Computed values

Hf2ZrC2N (space group Cm, No. 8) | PBEsol | formation energy: -1.37 eV/atom
CoNiZn2 (space group Fm-3m, No. 225) | PBEsol | formation energy: -0.14 eV/atom
AgAu4In (space group C2, No. 5) | PBEsol | formation energy: -0.11 eV/atom
ordered Sc3Sn0.5Ge0.5S2 (space group C2/m, No. 12) | r²SCAN+D3(BJ)-ATM | formation energy: -1.72 eV/atom
Hf2NiCu3Ga2 (space group P3m1, No. 156) | PBEsol | formation energy: -0.40 eV/atom
CoAg3Cu2 (space group P3m1, No. 156) | BEEF-vdW (remark: doubtful: it includes the strain energy of another functional's geometry) | formation energy: 0.23 eV/atom
ordered Mg0.5Zn0.5Ga2Se3Te (space group C2, No. 5) | SCAN (remark: doubtful: it includes the strain energy of another functional's geometry) | formation energy: -0.68 eV/atom
Hf5NbC3 (space group P31m) | r2SCAN | formation energy: -0.73 eV/atom